First-principles data

Within HSE06 hybrid DFT, orthorhombic MoW2Ta3 (space group Cmm2, no. 35) is found to have a mean density of states in a window of roughly ±0.2 eV centred on EF of 0.628 states/eV per atom. monoclinic Ti6C5 (space group C2/m, no. 12) was studied in DFT (PBEsol), where its Debye temperature from elastic constants equals 886.0 K.